First-principles data

YPS4 [I-4] | RPBE | effective mass of electrons 1.42 m0